rhombohedral Pb3Sn2Se4Te (R3m), strained +2.25% in shear between [0001] and [1-100]; DFT-PBEsol; energy relative to the unstrained cell: 2.217 meV/atom; shear stress: 1.116 GPa
monoclinic HgAl2SnBr4 (C2/m); PET-MAD-S 1.6 (machine-learned potential); formation energy: -0.5 eV per atom
GaAl5P5As (Cm), -2% biaxial strain in the (001) plane; PET-OMAD-S (machine-learned potential); energy relative to the unstrained cell: 8.496 meV/atom; mean in-plane stress, positive in tension: -3.320 GPa
rhombohedral Ga2Al3P3As2 (R3m), +1% equibiaxial strain in (0001), other strain components zero; DFT (r2SCAN); energy relative to the unstrained cell: 2.733 meV/atom; mean in-plane stress, positive in tension: 2.004 GPa
rhombohedral InAl3PSb3 (R3m); PET-OMat-S (machine-learned potential); bulk modulus: 51 GPa
tetragonal MgHg4STe4 (I-4m2), +1.5% equibiaxial strain in (001), other strain components zero; B3PW91; calculated band gap: 0.6 eV
cubic CaHg3F8 (Pm-3m); DFT (r2SCAN); highest zone-centre vibration of the computed cell: 380.9 cm⁻¹; energy of mixing from CaF2 and HgF2 in the Fm-3m structure: 0.287 meV/atom
orthorhombic MgCa3O4 (Cmmm); revTPSS; calculated band gap: 4.0 eV
K2NiBr5 (I4mm); MS1; net magnetic moment: 0.1 μB per atom
La2RhGa (P4/mmm); DFT (r2SCAN); formation energy: -0.6 eV per atom
trigonal HfMoSe3Te (P3m1), lattice fixed to that of TiMoSe3Te; rVV10 (remark: without LO-TO splitting); highest zone-center phonon frequency: 290 cm⁻¹
tetragonal MoCuNi2 (I4/mmm), lattice fixed to that of MoPtNi2; HISS; calculated band gap: 0.0 eV
orthorhombic GaInAsSb (Pmm2); PET-OMAD-S (machine-learned potential); shear modulus (Hill average): 24.64 GPa; Young's modulus (Hill average): 63.46 GPa; Poisson's ratio (Hill average): 0.288; Vickers hardness (empirical estimate): 3.720 GPa; longitudinal speed of sound in a polycrystal: 3.850 km/s; transverse speed of sound in a polycrystal: 2.101 km/s
tetragonal SrLu2S2H4 (I4/mmm), [100] axis strained uniaxially by -0.5%; hybrid DFT (HSE06); lattice constant c: 18.87 Å; density: 6.395 g/cm³; mean distance to the nearest neighbour: 2.439 Å; shortest distance from Sr to its first shell of neighbours: 2.401 Å; longest distance from Sr to its first shell of neighbours: 2.408 Å; mean transverse strain: 0.108 %
orthorhombic MgHg2O3 (Immm); WC (remark: doubtful: it relaxed to a cell whose proportions differ from the given one's by over 8%); density of states within about 0.2 eV of the Fermi level: 0.184 states/eV per atom
tetragonal Ti2Ge (I4/mmm); rVV10 (remark: doubtful: it includes the strain energy of another functional's geometry); formation energy: -0.5 eV per atom